Compound & Symmetry & Method & Remark & GeSe–PbSe mixing energy (R3̄m endmembers as reference) [meV per atom] \\
\hline
PbGeSe2 & Cm & HSE06 & doubtful: it includes the strain energy of another functional's geometry & 39.01 \\